Computed values

formula	space group	system	method	remark	valence band maximum below the vacuum level [eV]
Ni$_5$O$_8$(100) surface	C2/m	4.5 Å slab	r2SCAN	not the ground state	6.0